Calculated properties

## Ca6HfO8 (space group Fm-3m)
r2SCAN results
√⟨u²⟩ per Cartesian component for Ca at 298 K: 0.075 Å
√⟨u²⟩ per Cartesian component for Hf at 298 K: 0.057 Å
√⟨u²⟩ per Cartesian component for O at 298 K: 0.075 Å

## Dy3TaO7 (space group C222_1, orthorhombic)
r2SCAN results
√⟨u²⟩ per Cartesian component for Dy at 298 K: 0.069 Å
√⟨u²⟩ per Cartesian component for Ta at 298 K: 0.058 Å
√⟨u²⟩ per Cartesian component for O at 298 K: 0.088 Å